Calculated properties

Task: estimate the r²SCAN+rVV10 result for the reaction HfCp(NMe2)3 → C11H22HfN3* + H* (by C-H scission; HfCp(NMe2)3 = (cyclopentadienyl)tris(dimethylamido)hafnium) at a full inhibitor layer of 1,2,4-triazole (bound by triazole → C2H3N3*; 2.7 per nm²), less one molecule per cell, on clean W(110) surface (supercell area of 1.48 nm²).
Answer: atoms-in-molecules (AIM) charge of the reacting W atom at the transition state 0.41 e, atoms-in-molecules (AIM) charge of the reacting C atom at the transition state -0.56 e and atoms-in-molecules (AIM) charge of the reacting H atom at the transition state -0.17 e